Simulation summary

With r2SCAN+rVV10, we obtain for CaIBr (calcium bromide iodide) in P2_1/m a d_NN(Ca–Br) of 2.90 Å and a d_NN(Ca–I) of 3.12 Å.

Calculations on the (112) surface of CaZn2Ge2 in I4/mmm (ending in Ge over CaZn2) with r²SCAN yield a specific surface energy of 0.64 J/m^2.